DFT results

La₂NiAlO₆ (space group R3̄), opposite spins on successive (0001) layers; HSE06 hybrid DFT; mean density of states in a window of roughly ±0.4 eV centred on E_F 0.189 states/eV per atom; maximum site-projected spin moment 1.183 μB
ZrRuSi (space group Pnma), -1.2% uniaxial strain along [001]; BEEF-vdW; mean density of states in a window of roughly ±0.4 eV centred on E_F 0.514 states/eV per atom